First-principles data

r²SCAN+rVV10 gives a shorted PbZr0.5Ti0.5O3-based FeCAP (P4mm phase, (001) orientation) with Rh(001) electrodes (16 cation planes thick, ending in (Zr,Ti)O2 below and PbO above, ordered alloy, fcc Rh strained to fit the film, single domain, polarized toward the top interface) (remark: not checked against measurements; the electrode is strained by up to 6.0%) a P_z(film center)/P_z(bulk) of 98 %.
r²SCAN+rVV10 gives a ferroelectric o-phase (Pca21) Hf0.5Zr0.5O2 (001) layer between two grounded Ti-terminated TiN (111) contacts (8 cation planes thick, ordered alloy, rock-salt TiN strained to fit the film, single domain, polarization counted from cubic fluorite, with Sn in place of all the outermost cations at its top interface, polarized away from the top interface) (remark: not checked against measurements; an interface reacted; the film became distorted at an interface) a P_z(film center)/P_z(bulk) of 52 %.
r²SCAN+rVV10 predicts that a slab of Pca2_1 Hf0.5Zr0.5O2(111) in contact on both sides with the (111) surface of short-circuited iridium electrodes (6 cation planes thick, ordered alloy, fcc Ir strained to fit the film, abrupt single-domain model, polarization counted from cubic fluorite, with 1/2 O added and 1/2 H added for each outermost cation at its top interface, polarized toward the top interface) (remark: not checked against measurements) has a P_z(film center)/P_z(bulk) of 129 %.